(101) surface of α-cristobalite SiO2 with 4.9 Q³ silanols/nm², gain peak (mostly the O-H stretch of weakly hydrogen-bonded OH bonded to Si; the higher in wavenumber of 2 such) in the infrared difference spectrum (after less before, reacting groups only, field normal to the surface, 20 cm-1 line width) of the step In-O-H* + HfCl4 → In-O-HfCl3* + HCl (earlier: InMe3 binds at O-H and loses Me as CH4, then H2O replaces the grafted group's Me with OH, releasing CH4 (twice)), cell area 1.6 nm² by r²SCAN+rVV10 (remark: not checked against measurements; the product may have lower forms) => IR intensity gained per cell (single-line equivalent at equal height) 17 km/mol